{"compound": "the coincidence interface of Mo(110) with O-terminated α-quartz SiO2(0001)", "system": "matched at 17:6 surface cells, rotated by 4.7°, SiO2 strained by -0.9% and -4.3%", "method": "DFT (r2SCAN)", "remark": "not checked against measurements; an idealized interface; the partner is strained, as a thick film wouldn't be; the partner has distorted; the bare oxygen-rich face may have a lower form; its electronic or magnetic state is unsure", "W_sep for cleavage within the Mo, interfacial Mo layer left on the interface [J m⁻²]": 5.90}
{"compound": "coincidence interface of Mo(110) with Ta-terminated WC-type TaN(0001)", "system": "15:14 surface unit cells, twist angle 0.4°, in-plane strain in TaN of 1.4% and -0.7%", "method": "DFT (PBEsol)", "remark": "not checked against measurements; an idealized interface", "W_sep for cleavage within the Mo, interfacial Mo layer left on the interface [J m⁻²]": 6.27}